r2SCAN+rVV10 run on CdCaBaSb₂ [#36] finished: dE_g/dP = -61.6 meV/GPa, calculated band gap volume deformation potential = 2.36 eV, calculated dE_g^dir/d ln V = 1.92 eV, modulus of hydrostatic compression = 38.3 GPa
r²SCAN run on BaYCuSeS2 [Cmcm] finished: dE_g/dP = -2.1 meV/GPa, calculated band gap volume deformation potential = 0.10 eV, calculated dE_g^dir/d ln V = -0.53 eV, modulus of hydrostatic compression = 50.6 GPa